Simulation summary

crystal  case  functional  zero-point energy correction to the adsorption energy prior to reaction [eV]
H-terminated Si(111) (one H per surface Si atom)  etch step (*Si)3SiI + I2(g) → (*Si)2SiI2 + *SiI (I2 breaking the Si-Si back bond), 1.15 nm² supercell  r2SCAN+rVV10  0.01